DFT results

NiUSi in Pnma, #62 | r²SCAN | maximum local moment m_max 2.08 μB | spontaneous magnetization 0.00 T | Fermi-level spin polarization magnitude 0.0 % | ferromagnetic stabilization energy relative to the lowest competing magnetic order -7 meV per magnetic atom